DD-PBE0 on HSE06 geometries run on sapphire (Al₂O₃), point defect Irᵢ, charge -2, spin 1/2, about C1 symmetry, nucleus: O with 3 Al at 1.81 to 1.92 Å and 1 Ir at 2.31 Å, part of the defect, 2.31 Å from the atom with the most spin (remark: a lower, rearranged state exists) finished: ¹⁷O Fermi contact term = -109 MHz, A_dip(¹⁷O) (A∥ = A_iso + 2A_dip) = -25.9 MHz, ¹⁷O quadrupole coupling constant = -3.60 MHz, spin density integrated over the atom's Voronoi cell = 0.153 electrons
PBEsol on HSE06 geometries run on monoclinic ZrO₂ in P2₁/c, #14, C_O-Sr_Zr, charge +1, spin 1/2, on the O site with 3 Zr at a mean 2.09 Å, about C1 symmetry, nucleus: O with 4 Zr at 2.13 to 2.28 Å, 3.09 Å from the atom with the most spin (remark: this charge is never the stable one) finished: ¹⁷O Fermi contact term = -4.02 MHz, A_dip(¹⁷O) (A∥ = A_iso + 2A_dip) = -4.67 MHz, ¹⁷O quadrupole coupling constant = 0.39 MHz, spin density integrated over the atom's Voronoi cell = 0.036 electrons